DFT results

BaCaLa2Rh (space group P4/mmm) was studied in optB88-vdW, where its lowest zone-center optical phonon frequency (negative if imaginary) equals 35.52 cm^-1.

Within PBEsol, YHfN2 (space group R-3m) is found to have a lowest zone-center optical phonon frequency (negative if imaginary) of 141.5 cm^-1, a phonon-limited basal-plane resistivity at 300 K of 11.15 μΩ cm, a phonon contribution to the c-axis resistivity at 300 K of 10.02 μΩ cm, an electron-phonon coupling constant λ of 0.400 and an electron mean free path λ (300 K) of 11.15 nm.